{"formula": "ordered Cd₀.₁₂₅Zn₀.₈₇₅Se", "sg": "F4̄3m", "xc": "HSE", "mass density [g cm⁻³]": 5.23, "energy above the lowest-energy combination of other phases [meV per atom]": 11}
{"formula": "NbThGe(001)", "sg": "P4/nmm", "xc": "r²SCAN", "E_vac − E_F [eV]": 2.93}
{"formula": "ZnY(111)", "sg": "Cmcm", "xc": "r²SCAN", "γ_surf [J m-2]": 1.07}
{"formula": "PtRbCs₅Te₂(201̄)", "sg": "Pm", "xc": "r2SCAN+rVV10", "γ_surf [J m-2]": 0.28}
{"formula": "Nb₂SrO₃(001)", "sg": "I4/mmm", "xc": "r²SCAN", "γ_surf [J m-2]": 0.83}
{"formula": "Zn₂₁S₂₀", "sg": "Cm", "xc": "r²SCAN", "cell volume per atom [Å^3/atom]": 19.5}
{"formula": "(CH₄)₈(CS₂)", "sg": "C2", "case": "substitutional boron on the carbon site (B_C)", "xc": "r2SCAN+rVV10, against HSE06's band edges", "acceptor ionization energy [eV]": 2.65, "depth of the deepest CTL from the closest band edge [eV]": 2.21, "photon energy at the acceptor emission maximum [eV]": 2.61, "classical barrier for nonradiative carrier capture [eV]": 38.40}
{"formula": "YB₃O₆ (yttrium metaborate)", "sg": "P1̄", "xc": "r2SCAN+rVV10", "K_0 [GPa]": 106}
{"formula": "CsVO₃ (caesium metavanadate)", "sg": "Pbcm", "xc": "HSE", "calculated E_g (direct) [eV]": 4.73, "calculated band gap with SOC [eV]": 4.71, "measured": "optical gap 3.37 eV (powder, indirect, Tauc plot)"}
{"formula": "Ca3MoO6", "sg": "R-3", "xc": "r²SCAN", "K_0 [GPa]": 117}
{"formula": "Ti₅Ge₄", "sg": "P6₃/mcm", "xc": "r²SCAN", "cell volume per atom [Å^3/atom]": 15.7}
{"formula": "W₄Cu₂O₁₁Te₂", "sg": "I4/mmm", "xc": "r²SCAN", "mass density [g cm⁻³]": 7.08, "energy above the lowest-energy combination of other phases [meV per atom]": 47, "atomisation energy per atom [eV atom⁻¹]": 5.76, "density of states at the Fermi level [per eV per atom]": 0.20}
{"formula": "GaRhO3", "sg": "R-3", "case": "(0001) surface", "xc": "r²SCAN", "E_vac − E_VBM [eV]": 5.31}
{"formula": "Hf₁₂RbB₂₇", "sg": "P6/mmm", "xc": "r²SCAN", "mass density [g cm⁻³]": 9.87, "energy above the lowest-energy combination of other phases [meV per atom]": 56, "atomisation energy per atom [eV atom⁻¹]": 7.01, "density of states at the Fermi level [per eV per atom]": 0.12}
{"formula": "CsIn3Br6", "sg": "Pnnm", "xc": "r2SCAN+rVV10", "mass density [g cm⁻³]": 4.48, "energy above the lowest-energy combination of other phases [meV per atom]": 50, "atomisation energy per atom [eV atom⁻¹]": 2.86}
{"formula": "TlTbS2", "sg": "R-3m", "xc": "r2SCAN+rVV10", "cell volume per atom [Å^3/atom]": 25.9}